crystal & symmetry & case & method & remark & result \\
\hline
H-covered Si(001)-2×1, calculated in a cell of four dimers & - & reaction H* + H* → H2(g) (recombinative desorption) at the two atoms of one dimer (Si-H and Si-H), 1.18 nm² cell & transition-state theory on HSE06-D3(BJ)//r2SCAN+rVV10 & r2SCAN+rVV10 missed its lab check on barriers & log10 k (k in s⁻¹) at 400 °C -5.9; log10 k (k in s⁻¹) at 600 °C -1.5; log10 k (k in s⁻¹) at 800 °C 1.3; log10 k (k in s⁻¹) at 1000 °C 3.3 \\
CH3OH* + F* -> CH3O* + HF* on Mo (111) & - & - & RPBE//rev-vdW-DF2 & a lower minimum lies just before the saddle & activation energy relative to the separately adsorbed reactants 0.69 eV \\
H_i near the m-ZrO2(001)/a-SiO2 interface & - & in m-ZrO2, 4.7 Å from interface 1, coordinated to 1 O for q = +1 and 3 Zr for q = -1 & TASK & one site in one model; the H stays a proton, with its electrons on the stack's own atoms; the same calculation in HSE06 missed its lab check & U_eff = E(q+1) + E(q−1) − 2E(q) at q = 0 -2.26 eV \\
gas-phase reaction Sc(Me-amd)Cp2 → Sc(Me-amd)Cp + Cp & - & Me-amd: N,N'-dimethylacetamidinate & PBE0-D3(BJ) & not checked against measurements & ΔH_298K of reaction 393.5 kJ mol⁻¹; ΔS_rxn (298 K, 1 bar) 210 J/(mol K) \\
amorphous In-Ga-Zn oxide (In:Ga:Zn = 2:1:1) & - & In atom (bonded to 5 O; to 6 O without the defect; 2.64 Å from the defect) at an O vacancy holding two H (charge +2; as one H on metal and a hydroxyl; the missing O was bonded to 2 In and 2 Zn; nearest metals Zn at 1.9 Å, In at 2.2 Å, In at 2.2 Å, Zn at 2.6 Å and Zn at 3.5 Å) & r²SCAN & such values missed their lab check, which had only other elements; a learned potential made the glass & quadrupole coupling constant C_Q of ¹¹⁵In 288 MHz; EFG asymmetry parameter η 0.02 \\
solid Al(iPr-guan)(NMe2)2 & - & crystalline molecular solid, P21/c symmetry, primitive-cell Z = 4 & r2SCAN-D4//rev-vdW-DF2 & the same calculation in rev-vdW-DF2 missed its lab check on differences between like compounds & sublimation energy excluding zero-point and thermal contributions 101.6 kJ mol⁻¹; latent heat of sublimation at 298 K, estimated by subtracting 2RT from the static energy 96.6 kJ mol⁻¹; ΔE_disp (D4 part of the static sublimation energy) 65.3 kJ mol⁻¹ \\
bilayer van der Waals heterostructure of SnS2 on HfS2 in the antiparallel AbC BaC configuration & - & stacking order: bottom → top, anions: uppercase, in-plane lattices: strained to match & r2SCAN+rVV10 & not checked against measurements & energy measured from that of the AbC AcB stacking sequence 9.74 meV per unit cell; perpendicular distance between facing atomic planes of neighbouring layers 3.123 Å; change in electrostatic potential from the bottom vacuum to the top vacuum -33.7 mV; interlayer shear mode frequency in the rigid-layer approximation 13.9 1/cm; wavenumber of the rigid-layer breathing mode 31.0 1/cm; interlayer charge transfer (electrons moved from the lower to the upper layer) 1.19 ×10¹² cm⁻² \\
anatase TiO2(101) without adsorbates & - & etch step *OH + *OH → *O + H2O(g) (H2O forming from OH and a neighbouring OH; once the site has reacted with 2 HF), simulation cell with a 1.16 nm² cross-section parallel to the surface & r2SCAN+rVV10 & not checked against measurements; other bonds change too; the initial surface may have a lower form & ΔE of reaction to fully separated products, at the best site located 1.00 eV \\
H interstitial in amorphous In-Zn-O (In:Zn = 1:2) & - & Fermi level at the conduction band edge, relative to ½H2 & HSE & a learned potential made the glass; not checked against measurements & standard deviation of the formation energy over sites, charge state +1 0.22 eV \\
bare α-Al2O3(0001) & - & Cl atom (bonded to Al of the surface) of reacted SiHCl3 (split into Cl2HSi (on Al and O) and Cl (on Al)), coverage 0.73 per nm² & r2SCAN ΔSCF on r2SCAN+rVV10 geometries & not checked against measurements; other products may be lower & ΔBE(Cl 2p3/2) vs. Cl bonded to Si in SiHCl3(g) -3.07 eV; Cl 2p3/2 CLS in the initial-state approximation, relative to Cl bonded to Si in isolated SiHCl3 molecules -2.19 eV; final-state contribution to the Cl 2p3/2 core-level shift relative to Cl bonded to Si in gas-phase SiHCl3 -0.88 eV \\
amorphous Ta2O5 with 4.7×10¹⁴ OH/cm² & - & reaction [C2H5O]* + Ru(tmm)(CO)3 → [C2H5O]Ru(tmm)(CO)2* + CO (Ru(tmm)(CO)3 = tricarbonyl(trimethylenemethane)ruthenium) at a full inhibitor layer of ethanol (bound by EtOH + OH* → C2H5O* + H2O; 4.7 per nm²), 1.27 nm² surface unit cell, gas-phase pressure of 10 Pa & transition-state theory on HSE06-D3(BJ)//r2SCAN+rVV10 & not checked against measurements; from a constrained structure, not a true saddle; one patch of a glass that a learned potential made; the slab has a lower form; the true top may be higher; with estimated vibrations & log10 of the net rate per site in s⁻¹ at 150 °C, ignoring competing reactions -21.9; log10 of the net rate per site in s⁻¹ at 250 °C, ignoring competing reactions -17.9; log10 of the net rate per site in s⁻¹ at 350 °C, ignoring competing reactions -15.1 \\
Ti (titanium) & P63/mmc & tensile loading in the [10-10] direction, uniaxial stress state & r²SCAN & not checked against measurements; in r2SCAN the structure is unstable, or nearly so, even before it's strained; run without spin, though a magnetic state lies lower at the highest stress; sensitive to the electronic smearing; earlier instabilities weren't tested & engineering tensile strain at peak stress 20 % \\
gaseous Pt(PF3)4 & - & - & PBE0-D3(BJ) & - & dipole moment 0.00 D; HOMO energy, E_HOMO -8.06 eV; calculated HOMO/LUMO gap, ΔE_H-L 7.44 eV; zero-point vibrational energy 111.4 kJ mol⁻¹; standard entropy S° at 298 K 620 J/(mol K); strongest IR band position (harmonic) 911 1/cm \\
hydroxylated (0001) surface of wurtzite-type ZnO, bearing 5.6 bridging OH groups per square nanometre & - & reaction OH* + EtSH → SEt* + H2O (surface group's replacement), cell cross-section 1.08 nm² parallel to the surface & r2SCAN+rVV10 & not checked against measurements; a higher saddle may lie on the way; the polar slab has an unscreened field; the product isn't quite the equation's; the saddle covers only a later part of the step & E_act, measured from the start of the reaction coordinate 0.10 eV; ΔE‡ measured from the infinitely separated reactants -1.76 eV; backward barrier from the adsorbed products 0.01 eV; energetic span δE, max(E_j − E_i) with state j after state i, desorption included 1.17 eV \\
dissociation of adsorbed CH2NH2 into adsorbed CHNH2 and H on the Co/Si-terminated CoSi(100) surface & - & - & harmonic transition-state theory on optB88-vdW//rev-vdW-DF2 & the same calculation in rev-vdW-DF2 missed its lab check on barriers; the barrier may be too low, as DFT didn't follow the whole path & log10 of the forward rate constant in s⁻¹ at 200 °C 4.2; log10 of the forward rate constant in s⁻¹ at 300 °C 6.0; log10 of the forward rate constant in s⁻¹ at 400 °C 7.2; log10 of the reverse reaction rate per site in s⁻¹ at unit coverages and 300 °C 8.0 \\
the gas-phase dissociation Mo(C2H4) → Mo + C2H4 & - & - & B2GP-PLYP-D3(BJ)//ωB97X-D3(BJ) & not checked against measurements & bond dissociation energy D_0 0.88 eV \\
β-Si3N4(0001) surface terminated with 6.0 OH nm⁻² and 6.0 NH nm⁻² & - & reaction O-[C3H9Si]* + MoCl5 → O-MoCl4* + [C3H9Si]Cl at a full inhibitor layer of (dimethylamino)trimethylsilane (bound by SiMe3(NMe2) + H* → SiC3H9* + C2H7N; 2.0 per nm²), less one molecule per cell,, cell footprint 1.50 nm² & rev-vdW-DF2//r2SCAN+rVV10 & not checked against measurements; an unconfirmed saddle; the slab has a lower form & transition-state level, with the zero of energy at the separated reactants 1.84 eV; energy barrier with respect to the adsorbed state 2.99 eV \\
the gas-phase dissociative electron attachment e⁻ + BMe2(StBu) → BMe2 + StBu⁻ & - & - & B2GP-PLYP-D3(BJ)//ωB97X-D3(BJ) & not checked against measurements & E_th (thermochemical, 0 K) 2.48 eV \\
the gas-phase reaction Nb(NtBu)(NEt2)3 → Nb(NtBu)(NHEt)(NEt2)2 + C2H4 & - & - & transition-state theory on ωB97M(2)//PBE0-D3(BJ) & not checked against measurements & log10 of the high-pressure-limit rate constant in s⁻¹ at 200 °C -16.9; log10 of the high-pressure-limit rate constant in s⁻¹ at 300 °C -11.6; log10 of the high-pressure-limit rate constant in s⁻¹ at 400 °C -7.8 \\
aqueous [BF2(OH)2]⁻ ion & - & tetrahedral, S = 0 & ωB97M-V/SMD//B3LYP-D4 with no outer waters & - & B charge in Knizia's intrinsic atomic orbital scheme 1.02 e; mean IAO partial charge on the F ligands -0.55 e; average IAO charge per hydroxide ligand -0.46 e; IAO partial charge of the most positively charged hydrogen atom 0.394 e \\
aqueous-phase Si–N bond breaking by H3PO4 in silicon nitride modeled by the Si(NHSiH3)F2-NHSiH3 cluster & - & 3 added explicit waters, c(etchant) = 1 mol/L, along the associative path & PBE0-D3(BJ)/SMD//B3LYP-D4 & this method missed its lab check & G(product complex) − G(separated reactants) at 25 °C -31.2 kJ mol⁻¹ \\
interstitial O2 in amorphous In-Ga-O (In:Ga = 1:1) & - & site next to a void, relaxing at q = 0 to triplet O2 with no O–metal bonds & DD-PBE0 & a learned potential made the glass; not checked against measurements, and a related check on crystals missed; one site in one model & E_CBM - E(0/2-) 1.14 eV; E_CBM - E(0/-) 1.06 eV; E_CBM - E(-/2-) 1.23 eV \\
gas-phase reaction SiF(OMe)3 → SiF(OMe)2 + OMe & - & - & PBE0-D3(BJ) & - & Si-O bond length to the leaving ligand in the reactant 1.613 Å; overall Wiberg-Mayer bond order between the leaving ligand and the rest of the complex 0.79; inverse compliance constant of the breaking bond 526 N/m; sum of Bader atomic charges over the leaving ligand in the reactant -0.81 e; unrelaxed electronic dissociation energy 515 kJ mol⁻¹ \\
W(110) with 8.0 F per nm² on its terrace & - & etch step *WF5 + *F → WF6(g) (the W is an adatom, and takes F from the terrace), 1.13 nm² cell & r2SCAN+rVV10 & not checked against measurements; a higher saddle may lie on the way & barrier height 1.61 eV; backward barrier from the adsorbed product state 0.08 eV; highest overall barrier between any state and a later state, with the desorption step counted 3.55 eV \\
amorphous SiO2 with 4.1×10¹⁴ OH/cm² & - & reaction O-H* + RuCp2 → O-Ru(C5H5)* + CpH (RuCp2 = bis(cyclopentadienyl)ruthenium) at a full inhibitor layer of bis(dimethylamino)dimethylsilane (bound by SiMe2(NMe2)2 + H* → SiC4H12N* + C2H7N; 2.1 per nm²), 1.45 nm² surface unit cell, gas-phase pressure of 10 Pa & transition-state theory on optB88-vdW//r2SCAN+rVV10 & not checked against measurements; one patch of a glass that a learned potential made; the separated products may be too high; the slab has a lower form; with estimated vibrations & Arrhenius desorption energy E_des of the gaseous product, T = 250 °C 1.13 eV; log10(k_des/s⁻¹) of the gaseous product at 250 °C 7.1 \\
InGaZnO4 (amorphous, quench rate = 3 K/ps) & - & O atom (bonded to 1 In and 2 Ga; to 2 In and 2 Ga without the defect; 2.63 Å from the defect) at an O vacancy (charge +2; the missing O was bonded to 3 In; nearest metals In at 2.3 Å, In at 2.6 Å, In at 2.7 Å, Ga at 2.8 Å and Ga at 3.1 Å) & HSE06 on r2SCAN geometries & such values missed their lab check; a learned potential made the glass & ¹⁷O C_Q 4.39 MHz \\
Hf(NEtMe)4 adsorbed on bare Cu2O(111) & - & 0.81 intact molecules per nm² & r2SCAN+rVV10 & not checked against measurements & energy of adsorption, negative when adsorption is favorable -3.80 eV \\
gas-phase abstraction Al(CH3CH(CH3)O)(CH3)2 + OH → Al(CH3CH(CH3)O)(CH2)(CH3) + H2O & - & - & ωB97X-D3(BJ) & - & Hirshfeld atomic charge of aluminum in product 1 0.58 e; distance between the newly bonded O and H atoms in the second product 0.96 Å; O–H Mayer bond order in the second product (new bond) 1.00; Hirshfeld atomic charge of O in the second reaction product -0.33 e \\
a-InZnO (In:Zn = 1:3) & - & H atom (neighbours Zn at 1.64 Å (which has 3 O), Zn at 1.70 Å (3 O); nearest O at 2.74 and 2.75 Å; H at 2.15 Å) at an O vacancy holding two H (charge 0; as two H on metals; the missing O was bonded to 1 In and 3 Zn; nearest metals Zn at 1.9 Å, Zn at 2.1 Å, Zn at 2.2 Å, In at 2.3 Å and Zn at 3.0 Å) & r²SCAN & such values missed their lab check, which had only other elements; a learned potential made the glass & quadrupolar coupling C_Q(²H) 0.075 MHz; EFG asymmetry parameter η 0.21 \\
tetragonal (P42/nmc) ZrO2 with Y on 12.5% of the cation sites, Ce on 6.25% of the cation sites and compensating vacancies on 3.12% of the O sites & - & stress-free, one quasi-random Zr26Y4Ce2O62 cell & LDA & not checked against measurements & minimum pseudocubic lattice parameter 5.085 Å; middle pseudocubic lattice parameter 5.100 Å; longest pseudocubic lattice parameter 5.106 Å \\
gaseous LiMe & - & name: methyllithium & binary-encounter-Bethe (BEB) theory on Hartree-Fock orbitals with an ωB97M-V threshold & not checked against measurements & maximum total EI cross section 6.31 Å²; electron impact energy at maximum σ_ion 55 eV \\
gaseous ZnEt(SiMe3)⁻ & - & doublet, anion of: ethyl(trimethylsilyl)zinc & ωB97X-D3(BJ) & the ion is at best metastable & center-to-ligand Zn-C separation 2.034 Å; Zn–Si interatomic distance 2.426 Å; ∠C–Zn–Si 129 ° \\